Calculated properties

triclinic C7H4N3OTl (P-1) / r2SCAN with spin–orbit coupling (remark: The holes are so heavy that they may hop rather than move in bands, which the calculation assumes) / σ/τ (undoped, 900 K): 2.8e-05 ×10¹⁸ per Ω m s